DFT (PBEsol) run on LaYTa2O8 (space group C2) finished: hole mass (harmonic mean over directions) = 2.071 m_e
r2SCAN meta-GGA run on Pt3SeS5, 2D form (remark: doubtful) finished: electron affinity = 4.68 eV
DFT (PBEsol) run on MnP-type palladium monogermanide (010), d_slab = 5.4 Å finished: surface energy = 1.31 J/m²
DFT (PBEsol) run on O3-type sodium chromium disulfide finished: largest spin moment on one atom = 2.682 μB [experimental value: ordered moment = 2.48 μB (for Cr, powder neutron diffraction)]